First-principles data

RPBE//r2SCAN+rVV10 predicts that the etch step (*Si)SiCl3 + Cl(g) → *Si• + SiCl4(g) (Cl• breaking the last Si-Si back bond; once the site has reacted with 2 Cl2; Ge in place of one of the site's Si neighbours) on Si(100)-(2×1) passivated with one Cl per dimer atom (two per dimer) (1.18 nm² surface cell) (remark: not checked against measurements; includes the strain of a crowded layer) has an energy of the desorbed gaseous product relative to its adsorbed state of -0.19 eV. rev-vdW-DF2//r2SCAN+rVV10 predicts that the ligand transfer F* + SiCl4 → Cl* + SiFCl3, which hands Cl to a top Ga atom (originally bonded to 3 F and 2 O) on fluorinated beta-Ga2O3(010), 11.6 F/nm² (1.37 nm² surface cell) (remark: not checked against measurements; includes a rearrangement after desorption; the ligand ends on another atom; the surface is metastable, as it has a lower form) has an energy of the desorbed gaseous product relative to its adsorbed state of -0.20 eV. r2SCAN+rVV10 predicts that the ligand transfer F* + Hhfac → hfac* + HF, which hands hfac to a top La atom (originally bonded to 9 F) on LaF3(0001) (1.33 nm² cell) (remark: not checked against measurements; includes a rearrangement after desorption) has an energy of the desorbed gaseous product relative to its adsorbed state of 0.07 eV. HSE06-D3(BJ)//r2SCAN+rVV10 with a ωB97M-V cluster correction predicts that the etch step (*O)SiCl3 + HF(g) → *OH + SiCl3F(g) (HF breaking the last Si-O back bond; once the site has reacted with 2 HCl) on amorphous SiO2 with 4.1 OH per nm² (at the Si that starts bonded to O at 1.61, Cl at 2.01, Cl at 2.03 and Cl at 2.04 Å, whose 1.61 Å bond breaks, 1.45 nm² cell) (remark: not checked against measurements; a better way to the gas may need less; one patch of a glass that a learned potential made; one site of one small amorphous model; the surface is metastable, as it has a lower form) has an energy required to desorb the volatile reaction product of 0.35 eV. RPBE//r2SCAN+rVV10 gives the reaction Mg(C5H5)2(g) + H* → MgC5H5* + C5H6(g) (exchange with a surface group; the molecule's C atom bonds to the surface group's H atom, and the rest of the molecule stays on the surface) at a surface N atom on H-terminated AlN(000-1) (H adatoms at 0.75 per surface atom, 1.00 nm² cell) (remark: not checked against measurements; includes a rearrangement after desorption) an energy needed to release the adsorbed product into the gas phase of -1.38 eV. rev-vdW-DF2//r2SCAN+rVV10 predicts that the reaction Si-H* + SiH(NMe2)3 → Si-SiH(NMe2)2* + HNMe2 (ligand exchange on a hydrogen-ended surface) on dimerized Si0.5Ge0.5(100)-2×1 with one H adsorbed at each end of every dimer (1.22 nm² surface cell) (remark: not checked against measurements; includes a rearrangement after desorption; one random arrangement of the alloy) has an energy needed to release the adsorbed product into the gas phase of -0.19 eV. HSE06-D3(BJ)//r2SCAN+rVV10 predicts that the reaction O-H* + Hf(NEtMe)4 → O-Hf(NEtMe)3* + HNEtMe (first ligand exchange) on hydroxylated wurtzite ZnO(10-10), with 3.0 terminal OH, 3.0 bridging OH and 3.0 H2O per nm² (1.34 nm² surface cell) (remark: not checked against measurements; includes a rearrangement after desorption) has an energy needed to release the adsorbed product into the gas phase of -0.31 eV. RPBE//r2SCAN+rVV10 gives the etch step *ReBr2 + *Br → ReBr3(g) (the Re is an adatom, and takes Br from the terrace) on Re(0001) with 1.0 Br per nm² on its terrace (1.05 nm² cell) (remark: not checked against measurements; the open-shell product is less sure) an energy of the desorbed gaseous product relative to its adsorbed state of 3.85 eV and an E_des of the product from its lowest-energy adsorbed state found of 3.90 eV. RPBE//r2SCAN+rVV10 gives the etch step *RuCl3 + *Cl → RuCl4(g) (the Ru is an adatom, and takes Cl from the terrace) on Cl-covered Ru(0001) (1.0 Cl atoms per nm² on the terrace) (1.01 nm² surface cell) (remark: not checked against measurements; a structure isn't fully relaxed; the open-shell product is less sure) an E_des of the product from its lowest-energy adsorbed state found of 3.98 eV. rev-vdW-DF2//r2SCAN+rVV10 gives the etch step *AlBr + *Br → AlBr2(g) (the Al is an adatom, and takes Br from the terrace) on Br-covered Al(111) (3.6 Br atoms per nm² on the terrace) (1.10 nm² surface cell) (remark: not checked against measurements; the open-shell product is less sure) an energy of the desorbed gaseous product relative to its adsorbed state of 2.26 eV. r2SCAN+rVV10 predicts that the etch step *RhCl2 + *Cl → RhCl3(g) (the Rh is an adatom, and takes Cl from the terrace) on Cl-covered Rh(111) (4.0 Cl atoms per nm² on the terrace) (0.99 nm² surface cell) (remark: not checked against measurements; its electronic state is in doubt; r2SCAN+rVV10's magnetism here may be an artefact; the open-shell product is less sure) has an E_des of the product from its lowest-energy adsorbed state found of 5.17 eV. r2SCAN+rVV10 gives the etch step *WCl5 + *Cl → WCl6(g) (the W is an adatom, and takes Cl from the terrace) on W(110) with 0.9 Cl per nm² on its terrace (1.13 nm² cell) (remark: not checked against measurements) an E_des of the product from its lowest-energy adsorbed state found of 3.82 eV. HSE06-D3(BJ)//r2SCAN+rVV10 predicts that the reaction O-H* + AlEt3 → O-AlEt2* + C2H6 (first ligand exchange) on OH-terminated amorphous Ta2O5 (4.7 OH/nm²) (1.27 nm² surface cell) (remark: not checked against measurements; includes a rearrangement after desorption; one patch of a glass that a learned potential made) has an energy needed to release the adsorbed product into the gas phase of -0.60 eV. r2SCAN+rVV10 gives the etch step (*N)2(*NCl)GaCl → the surface without it + GaCl(g) (GaCl leaving; once the site has reacted with 1 Cl2) on clean (10-10) facet of GaN (0.99 nm² surface cell) (remark: not checked against measurements; the product is barely a minimum) an energy required to desorb the volatile reaction product of 3.10 eV. RPBE//r2SCAN+rVV10 gives the reaction CH3* + H* → CH4(g) (recombinative desorption) at two neighbouring top atoms (Si-CH3 and Si-H) on otherwise H-covered 4H-SiC(0001) (0.98 nm² cell) (remark: not checked against measurements; includes a rearrangement after desorption) an energy change on desorption of the product molecule (adsorbed → gas) of -0.58 eV. rev-vdW-DF2//r2SCAN+rVV10 predicts that the etch step *TaCl3 + *Cl → TaCl4(g) (the Ta is an adatom, and takes Cl from the terrace) on Cl-covered Ta(110) (0.8 Cl atoms per nm² on the terrace) (1.23 nm² surface cell) (remark: not checked against measurements; its electronic state is in doubt; the open-shell product is less sure) has an energy of the desorbed gaseous product relative to its adsorbed state of 4.48 eV. r2SCAN+rVV10 gives the etch step *Mo + *OH + HCl(g) → *Mo-Cl + H2O(g) (HCl turning OH into H2O; once the site has reacted with 1 HCl) on Mo(110), with half a layer of O in threefold hollows (2×1) (1.12 nm² surface cell) (remark: not checked against measurements; a better way to the gas may need less) an energy of the desorbed gaseous product relative to its adsorbed state of 0.83 eV. HSE06-D3(BJ)//r2SCAN+rVV10 gives the reaction H* + H* → H2(g) (recombinative desorption) at neighbouring atoms of two dimers in one row (Si-H and Sn-H) on otherwise uncovered silicon (001) surface with 2×1 periodicity (2.36 nm² surface cell) (remark: not checked against measurements; a state with two lone dangling bonds may have a lower, spin-polarized form; includes a rearrangement after desorption) an energy needed to release the adsorbed product into the gas phase of -0.16 eV. ωB97M-V//r2SCAN+rVV10 predicts that the reaction H* + H* → H2(g) (recombinative desorption; both atoms leave one Ge atom) with both atoms from the first of two neighbouring top atoms that aren't dimerised (GeH-H and GeH-H) on hydrogen-passivated germanium (001) 2×1 surface at +1.5% strain parallel to the surface (2.64 nm² surface cell) (remark: not checked against measurements; includes a rearrangement after desorption) has an energy needed to release the adsorbed product into the gas phase of -0.01 eV. rev-vdW-DF2//r2SCAN+rVV10 gives the reaction O-H* + (O)2Zr(NMe2)2* → (O)3Zr(NMe2)* + HNMe2 (later ligand exchange; following O-H* + Zr(NMe2)4 → O-Zr(NMe2)3* + HNMe2 and then O-H* + O-Zr(NMe2)3* → (O)2Zr(NMe2)2* + HNMe2; the grafted Zr is bonded to four O of the surface) on hydroxylated m-ZrO2(-111), OH_br density = 4.5 nm⁻² (br = bridging) (1.33 nm² surface cell) (remark: not checked against measurements; may be largely strain) an energy needed to release the adsorbed product into the gas phase of 1.53 eV. r2SCAN+rVV10 predicts that the etch step *Au + *Br → AuBr(g) (the Au is an adatom, and takes Br from the terrace) on Au(111) with 0.9 Br per nm² on its terrace (1.16 nm² cell) (remark: not checked against measurements) has an energy of the desorbed gaseous product relative to its adsorbed state of 2.84 eV. rev-vdW-DF2//r2SCAN+rVV10 predicts that the etch step (*N)2(*NH)SiF + HF(g) + H2O(g) → (*N)(*NH)SiF2 + *NH + H2O(g) (HF breaking the Si-N back bond (to *N), with H2O as the proton's relay) on a-Si3N4 surface at coverages of 4.3 nm⁻² for NH2 and 4.3 nm⁻² for NH (fourfold-coordinated Si, initially 1.61 Å from F and 1.70/1.78/1.82 Å from its N neighbors, 1.78 Å bond dissociates, 1.16 nm² simulation cell) (remark: not checked against measurements; a better way to the gas may need less; its edge-sharing tetrahedra may be unusually reactive; one patch of a glass that a learned potential made; one site of one small amorphous model; the surface is metastable, as it has a lower form) has an energy required to desorb the volatile reaction product of 0.53 eV. HSE06-D3(BJ)//r2SCAN+rVV10 gives the reaction O-H* + Hf(NEtMe)4 → O-Hf(NEtMe)3* + HNEtMe (first ligand exchange) on α-Al2O3(0001), hydroxylated, 15.3 bridging OH groups/nm² (1.37 nm² surface cell) (remark: not checked against measurements; includes a rearrangement after desorption; other bonds change too) an energy needed to release the adsorbed product into the gas phase of -1.05 eV. RPBE//r2SCAN+rVV10 predicts that the etch step *HfCl2 + *O + HF(g) + H2O(g) → *HfCl2-F + *O-H + H2O(g) (HF splitting its H-F bond over HfCl2 and O, with H2O as the proton's relay) on chlorinated (-111) surface of monoclinic HfO2, with 2.3 terminal and 6.9 bridging Cl per nm² (at a site where one Hf atom starts bonded to O at 1.98, O at 2.03, O at 2.06, O at 2.17, O at 2.31, Cl at 2.42, Cl at 2.73 Å, 1.31 nm² cell) (remark: not checked against measurements; a better way to the gas may need less; includes the strain of a crowded layer) has an energy of the desorbed gaseous product relative to its adsorbed state of 0.02 eV. RPBE//r2SCAN+rVV10 gives the etch step *Pt + *F → PtF(g) (the Pt is an adatom, and takes F from the terrace) on F-covered Pt(111) (0.9 F atoms per nm² on the terrace) (1.07 nm² surface cell) (remark: not checked against measurements; its electronic state is in doubt; the open-shell product is less sure) an energy of the desorbed gaseous product relative to its adsorbed state of 3.81 eV.